DFT results

As1 Ga3 N2 (space group Imm2), sheared by +2.25% between the [100] and [010] axes | r2SCAN+D3(BJ) | density of electronic states g(E) within roughly 0.2 eV on either side of the Fermi level 0.030 states/eV per atom
Fe1 Pd2 Pt1 (space group Fm-3m), pressure: 2 GPa | DFT-PBEsol | density of electronic states g(E) within roughly 0.2 eV on either side of the Fermi level 0.837 states/eV per atom | average band velocity magnitude at E_F 2.984 10⁵ m/s | near-E_F spin polarization -19.88 % | maximum atom-resolved spin moment 3.200 μ_B
Pb2ZnS2Te (space group I4mm), on the lattice of Pb2SnS2Te | PBEsol+SOC | density of electronic states g(E) within roughly 0.2 eV on either side of the Fermi level 0.214 states/eV per atom
Pt2 Si1 (space group P-62m) | DFT-PBE | density of electronic states g(E) within roughly 0.2 eV on either side of the Fermi level 0.208 states/eV per atom
Co1 Mn1 O6 Sr2 (space group P4/mmm) | DFT (LDA) | density of electronic states g(E) within roughly 0.2 eV on either side of the Fermi level 0.645 states/eV per atom | near-E_F spin polarization 11.12 % | maximum atom-resolved spin moment 2.193 μ_B
Ag2 B1 Li1 N2 (space group I4/mmm) | DFT (LDA) | density of electronic states g(E) within roughly 0.2 eV on either side of the Fermi level 0.202 states/eV per atom
Ge5 Si4 Sn1 (space group R3m), under biaxial strain of -0.75% in the (0001) plane | DFT-PBEsol | density of electronic states g(E) within roughly 0.2 eV on either side of the Fermi level 0.083 states/eV per atom | E_strain 1.343 meV/atom | average in-plane stress (σ_xx + σ_yy)/2 (tensile > 0) -1.211 GPa
PtIrAlAs (space group Pmn21) | DFT-PBE | density of electronic states g(E) within roughly 0.2 eV on either side of the Fermi level 0.249 states/eV per atom
C1 N1 Nb2 (space group P4/mmm), sheared by +4.5% between the [001] and [110] axes | optB88-vdW (remark: doubtful: the differences between the cells may be largely numerical noise or rounding) | density of electronic states g(E) within roughly 0.2 eV on either side of the Fermi level 0.464 states/eV per atom
Cu1 Ni1 Rh2 (space group Cm), uniaxial strain ∥ [100]: +1.5%, transverse dimensions constant | optB88-vdW | density of electronic states g(E) within roughly 0.2 eV on either side of the Fermi level 1.453 states/eV per atom | average band velocity magnitude at E_F 2.117 10⁵ m/s
Co1 Ti1 (space group R-3m) | revTPSS | density of electronic states g(E) within roughly 0.2 eV on either side of the Fermi level 0.998 states/eV per atom | average band velocity magnitude at E_F 3.792 10⁵ m/s
Cd4 S2 Se1 Te1 (space group Pmm2) | DFT-PBE | density of electronic states g(E) within roughly 0.2 eV on either side of the Fermi level 0.144 states/eV per atom
Cd3SnS2Te2 (space group P4/mmm), at 1 GPa | DFT-PBEsol | density of electronic states g(E) within roughly 0.2 eV on either side of the Fermi level 0.186 states/eV per atom
MnNi3B2C2 (space group P-6m2) | DFT-PBEsol | density of electronic states g(E) within roughly 0.2 eV on either side of the Fermi level 0.574 states/eV per atom | near-E_F spin polarization 20.88 %
CuCo2BiO4 (space group C2/m), at 15 GPa | DFT-r2SCAN (remark: doubtful) | density of electronic states g(E) within roughly 0.2 eV on either side of the Fermi level 0.228 states/eV per atom
Cl6 Hg1 K2 Sn1 (space group P4/mmm) | MS2 | density of electronic states g(E) within roughly 0.2 eV on either side of the Fermi level 0.077 states/eV per atom